{"formula": "(131) Li2SrMg10 surface", "sg": "No. 69", "xc": "DFT (r2SCAN)", "specific surface energy [J/m2]": 0.73}
{"formula": "In2AlN3", "sg": "No. 36", "xc": "DFT (r2SCAN)", "mean atomic volume [A^3/atom]": 13.6}
{"formula": "Sr9Sn3O2", "sg": "No. 164", "case": "Al in an interstitial position", "xc": "r2SCAN, against HSE06's band edges", "donor level below the CBM [eV]": 0.18, "acceptor level above the VBM [eV]": 0.16, "min(E_T − E_V, E_C − E_T) for the deepest defect level [eV]": 0.16}
{"formula": "Fe2Co5Ni5", "sg": "No. 25", "xc": "DFT (r2SCAN)", "net magnetization [μB/atom]": 1.53}
{"formula": "SrCa2O3", "sg": "No. 164", "case": "P in an interstitial position", "xc": "the study of a defect (r2SCAN, against HSE06's band edges)", "ΔE_f of the defect at midgap under optimal growth conditions for its formation [eV]": 5.36, "energy to form the interstitial from its elemental reservoir at a mid-gap Fermi level [eV]": 4.50}
{"formula": "NdNiGe3", "sg": "Cmmm", "case": "neutral Ni vacancy", "xc": "DFT (r2SCAN)", "remark": "4f moments left out", "total magnetic moment difference (cell with one vacancy minus perfect cell) [μ_B]": 0.00}
{"formula": "Pd2Cu5Al", "sg": "No. 123", "xc": "DFT (r2SCAN)", "shear modulus [GPa]": 36, "elastic modulus [GPa]": 101}
{"formula": "BaAl2Se4", "sg": "Cccm", "xc": "DFT (r2SCAN)", "shear modulus [GPa]": 18, "elastic modulus [GPa]": 45}
{"formula": "Hf2NiGe", "sg": "No. 11", "xc": "DFT (r2SCAN)", "B_0 [GPa]": 153}
{"formula": "Sr7Mn4O15", "sg": "No. 14", "xc": "r2SCAN+U", "heat of formation [eV/atom]": -2.71}
{"formula": "(010) CuIn32As7P24 surface", "sg": "No. 35", "xc": "r2SCAN+rVV10", "specific surface energy [J/m2]": 0.78}
{"formula": "Er2GeS", "sg": "No. 166", "xc": "hybrid DFT (HSE06)", "remark": "4f levels left out", "theoretical band gap E_g [eV]": 0.00}
{"formula": "magnesium carbodiimide", "sg": "No. 166", "xc": "G0W0 from r2SCAN", "one-shot GW band gap [eV]": 6.73}
{"formula": "SrCu4Ag", "sg": "No. 65", "case": "neutral missing Cu atom", "xc": "DFT (r2SCAN)", "total magnetic moment difference (cell with one vacancy minus perfect cell) [μ_B]": 0.00}
{"formula": "Cu3In", "sg": "No. 59", "xc": "DFT (r2SCAN)", "shear modulus [GPa]": 32, "elastic modulus [GPa]": 89}
{"formula": "beta-magnesium molybdate", "xc": "an optimally tuned hybrid (PBE-based, with a spin-orbit correction)", "theoretical optimally tuned hybrid-functional separation between the lowest direct gap and the fundamental gap [eV]": 0.04}
{"formula": "thortveitite-type Mg2As2O7", "sg": "C2/m", "xc": "DFT (r2SCAN)", "heat of formation [eV/atom]": -2.05}
{"formula": "calcite-type ScBO3", "sg": "R-3c", "xc": "G0W0 from r2SCAN", "theoretical lowest direct G₀W₀ quasiparticle gap including SOC [eV]": 7.60, "lowest direct bandgap relative to the fundamental bandgap (one-shot GW with spin-orbit interaction) [eV]": 0.00}
{"formula": "FeSn2(CN)6", "sg": "P-3", "xc": "r2SCAN+rVV10", "heat of formation [eV/atom]": 0.21}
{"formula": "Mg6SiO8", "sg": "No. 225", "xc": "hybrid DFT (HSE06)", "theoretical band gap E_g [eV]": 6.84}
{"formula": "hexagonal Fe3Sn", "xc": "DFT (r2SCAN)", "density [g/cc]": 8.41, "ΔE vs. competing phases [meV atom⁻¹]": 67, "D(E_F) [per eV per atom]": 0.55}
{"formula": "yttrium oxytelluride", "sg": "No. 139", "xc": "r2SCAN+rVV10", "crystal elongation from the Wulff construction": 1, "particle flatness (Wulff model)": 1.39, "dominant facet family's share of the equilibrium crystal shape (ECS) area [%]": 44, "Wulff-averaged surface energy [J/m2]": 1.025, "formation energy ΔE_f for a 5 nm crystallite [eV/atom]": -3.146, "particle sphericity from the Wulff construction": 0.92}
{"formula": "indium monoarsenide", "xc": "r2SCANh", "theoretical direct gap E_g^dir [eV]": 0.53, "density [g/cc]": 5.58, "ΔE vs. competing phases [meV atom⁻¹]": -340, "experimental value": "band gap 0.36 eV (cubic, 300 K), density 5.66 g/cm³ (sphalerite)"}
{"formula": "Ta2VC3", "sg": "No. 12", "xc": "DFT (r2SCAN)", "heat of formation [eV/atom]": -0.62}
{"formula": "zinc fluosilicate", "sg": "No. 148", "xc": "r2SCAN+rVV10", "CBM effective mass [m_e]": 0.57}
{"formula": "chalcopyrite TlCuS2", "xc": "r2SCANh", "net magnetization [μB/atom]": 0.00}
{"formula": "(111) C54 titanium disilicide surface", "case": "slab: large", "xc": "the study of adsorption in HSE06 (starting from r2SCAN's structures)", "hybrid-DFT (HSE06) adsorption energy for *O [eV]": -0.85}
{"formula": "NaBa3BiO6", "sg": "No. 167", "xc": "hybrid DFT (HSE06)", "theoretical band gap E_g [eV]": 3.52}
{"formula": "(001) ScMg5Pd6 surface", "sg": "No. 10", "xc": "DFT (r2SCAN)", "remark": "on (001), S next to Mg and Pd, H to Pd", "E_ads(dissociated H2S, adjacent fragments, r2SCAN) [eV]": -1.31}
{"formula": "Ni2V2O7", "sg": "P21/c", "case": "(010) surface", "xc": "r2SCAN+U", "valence band maximum below the vacuum level [eV]": 8.05}
{"formula": "PtTe7Se32", "sg": "No. 1", "xc": "r2SCAN+rVV10", "density [g/cc]": 4.91, "ΔE vs. competing phases [meV atom⁻¹]": 120, "cohesive energy (E_coh) [eV/atom]": 2.66}
{"formula": "Bi2Ru2O7", "sg": "Fd-3m", "xc": "DFT (r2SCAN)", "density [g/cc]": 8.82, "ΔE vs. competing phases [meV atom⁻¹]": 8, "cohesive energy (E_coh) [eV/atom]": 4.59, "D(E_F) [per eV per atom]": 0.24}